Compound, Functional, Remark, Result
"melt-quenched amorphous Si₀.₇₁₉B₀.₁₂₃N₀.₁₅₈:H (43 at.% H, density 1.956 g/cm³)", DFT-r2SCAN, a learned potential made the glass, static relative permittivity 9.29
"melt-quenched amorphous Al-B-Si-O-N (cation ratio Al:B:Si = 43:30:27, N/(N+O) = 0.05)", DFT-r2SCAN, a learned potential made the glass, static relative permittivity 5.60
amorphous In65Ge22Hf13 oxide, r2SCAN with HSE06's shift, a learned potential made the glass, refractive index (633 nm) 2.020
amorphous Hf28Zn14Te58 oxide, r2SCAN+rVV10, a learned potential made the glass, density 6.256 g/cc; Young's modulus E 61.1 GPa; mean cation coordination number 4.63; average distance between bonded atoms 2.009 angstrom; formation energy E_f -1.91 eV per atom
melt-quenched amorphous Si₀.₆₂Ca₀.₂₉B₀.₀₉Ox, DFT-r2SCAN, a learned potential made the glass, static relative permittivity 6.68
amorphous Sb24S58Te18, DFT-r2SCAN, a learned potential made the glass, static relative permittivity 19.2
"melt-quenched amorphous Ge–Te–Se (50 at.% Ge, 21 at.% Te and 29 at.% Se)", r2SCAN with HSE06's shift, "a learned potential made the glass; this method failed a lab check: Tauc gap, between like materials", calculated Tauc gap 0.451 eV
"melt-quenched amorphous Si-Y-O-N (cation ratio Si:Y = 61:39, N/(N+O) = 0.52)", r2SCAN+rVV10, a learned potential made the glass, density 3.884 g/cc; Young's modulus E 131 GPa; mean cation coordination number 4.95; average distance between bonded atoms 2.046 angstrom; formation energy E_f -2.32 eV per atom
melt-quenched amorphous Si₀.₆₈Li₀.₁₆P₀.₁₆Ox, DFT-r2SCAN, a learned potential made the glass, static relative permittivity 4.15
melt-quenched amorphous SiZrAlOx (Si:Zr:Al = 83:9:8), r2SCAN with HSE06's shift, a learned potential made the glass, calculated Tauc gap 6.36 eV; refractive index (633 nm) 1.500
amorphous Al50La23Ta22Si5 oxide, DFT-HSE06, a learned potential made the glass, calculated bandgap energy with band tails included 5.15 eV
amorphous Hf36Al33Zr31 oxide, r2SCAN with HSE06's shift, a learned potential made the glass, calculated Tauc gap 5.37 eV; refractive index (633 nm) 2.030
amorphous As35Ge15Se50, r2SCAN with HSE06's shift, a learned potential made the glass, refractive index (1550 nm) 2.897
amorphous La50Hf45Y5 oxide, r2SCAN with HSE06's shift, a learned potential made the glass, calculated Tauc gap 5.34 eV; refractive index (633 nm) 2.056
melt-quenched amorphous Ta₀.₄₂Hf₀.₃₉Al₀.₁₉Ox, r2SCAN with HSE06's shift, a learned potential made the glass, calculated Tauc gap 4.93 eV; refractive index (633 nm) 2.029
"melt-quenched amorphous aluminum lutetium yttrium oxide (Lu/(Al+Lu+Y) = 0.2, Y/(Al+Lu+Y) = 0.14)", r2SCAN with HSE06's shift, a learned potential made the glass, calculated Tauc gap 5.56 eV; refractive index (633 nm) 1.787